Simulation summary

Q: What does DFT-r2SCAN give for Ba2Pt4Sn3Bi [P-4m2]?
A: The Ba 5p orbital occupancy per atom is 6.0, the barycentre of the filled part of the Ba 5p band referenced to the Fermi energy is -13.57 eV, the Pt 5d orbital occupancy per atom is 9.2, the barycentre of the filled part of the Pt 5d band referenced to the Fermi energy is -3.21 eV, the Sn 5s orbital occupancy per atom is 1.6 and the barycentre of the filled part of the Sn 5s band referenced to the Fermi energy is -7.57 eV.